a mean-field microkinetic model on RPBE//rev-vdW-DF2 (worse than guessing on published processes) predicts that thermal MoO2Br2/SiH3CH3 ALD of MoSi2 on tetragonal MoSi2(110) with Mo/Si termination (doses: 10 Pa for 2 s then 100 Pa for 10 s, with 5 s purges) (remark: this model missed its lab check; saturation is unsure, as dense layers rebuild the surface; self-limited growth; the cycles swing, perhaps falsely, and their mean is taken) has a net Mo growth per cycle (400 °C) of 2.9 atoms/nm² and a net Si growth per cycle (400 °C) of 5.8 atoms/nm².